Calculated properties

DFT-r2SCAN run on Ba6Hf5TaO17N [Pmmm] finished: volume = 14.4 Å^3/atom
DFT-r2SCAN run on GeMoO₄ [C2/m] finished: compression modulus = 257 GPa
DFT-r2SCAN run on Na₂TlW₂Mo₂O₁₂ [Pmma] finished: smallest eigenvalue of the plasma frequency tensor = 4.48 eV, intermediate principal plasma energy normalized to the largest = 0.98, flat-surface absorptance averaged over the solar spectrum = 52 %, luminous transmittance in daylight (200 nm film) = 12 %, plasmonic quality factor −ε1/ε2 at 555 nm = 0.00, R at 555 nm = 5 %
DFT-r2SCAN run on CsGeBi (100) [C222₁] finished: E_surf = 0.15 J/m^2
r²SCAN0 run on La2W3O12 [P-1] finished: total magnetic moment per atom = 0.00 μB/atom
DFT-r2SCAN run on iron trigallide (111) [P4₂/mnm], NSP calculation (remark: may be polar) finished: E_surf = 1.40 J/m^2
DFT-r2SCAN run on La₄ThPo₅ [I4/m] finished: formation enthalpy = -1.32 eV per atom
DFT-HSE06 run on NiPd₂P₄S₂ [P2₁/c] finished: computed energy gap = 1.89 eV
linear response in r²SCAN run on Sc-Pt-Sn compound ScPtSn [F4̄3m] finished: total EPC strength = 0.43
B3LYP, of the electrons alone, at long wavelengths run on Li₂ZnAl₂(CN₂)₅ [C222] finished: birefringence magnitude = 0.477, refractive index = 1.688
DFT-r2SCAN run on Ti₂BO [Cmcm] finished: compression modulus = 216 GPa
DFT-HSE06 run on calcium silicon nitride [Pna2₁] finished: computed smallest direct gap = 4.89 eV [observed: CaSiN2 (orthorhombic, Pbca): optical gap = 4.16 eV (powder, diffuse reflection spectrum)]
DFT-r2SCAN run on lanthanum cadmium palladium oxide La₂CdPdO₆ [P2₁/c] finished: κL along a at room temperature (BTE, r2SCAN) = 2.94 W m-1 K-1, lattice thermal cond. κ_latt ∥ b (T = 300 K, r2SCAN, Boltzmann eq.) = 3.01 W m-1 K-1, lattice thermal conductivity along [001] at room temperature obtained by solving the BTE with r2SCAN force constants = 3.14 W m-1 K-1, thermal-conductivity-weighted median phonon mean free path at room temperature from r2SCAN BTE calculations = 24.6 nm, mean κ_lat at room temperature with no phonon–isotope scattering (r2SCAN phonon BTE) = 3.03 W m-1 K-1, r2SCAN BTE 4ph share of heat-carrying phonon scattering at room temperature = 10.4 %
DFT-r2SCAN run on La2Mg [I4/mmm] finished: compression modulus = 30 GPa
DFT-r2SCAN run on cesium lutetium gallium oxide Cs₂LuGaO₄ [Cc] finished: ρ_calc = 5.25 g cm⁻³, decomposition energy (negative if stable) = 26 meV per atom, E_coh = 4.91 eV per atom
r²SCAN+rVV10 run on Pb₄AsP₃ [P3̄] finished: ρ_calc = 7.07 g cm⁻³, decomposition energy (negative if stable) = -7 meV per atom, E_coh = 3.33 eV per atom